Simulation summary

Ba<sub>2</sub>SrMgTa<sub>2</sub>O<sub>9</sub> [P3m1]
functional: DFT-r2SCAN
theoretical band gap: 3.9 eV

Sm<sub>2</sub>YAu<sub>3</sub>Sb<sub>4</sub> (110) surface [I-42d]
functional: the study of adsorption in HSE06 (starting from r2SCAN's structures)
adsorption energy of CO by HSE06: -0.61 eV